DFT results

With PBEsol, we obtain for Na2YBiTe4 (P2/m) (+2% biaxial strain in the (100) plane, other dimensions held) (remark: without LO-TO splitting) a highest Γ-point phonon frequency of 165 cm-1. Calculations on KNaAu2S2 (Amm2) with PBEsol (remark: without LO-TO splitting) yield a highest Γ-point phonon frequency of 333 cm-1.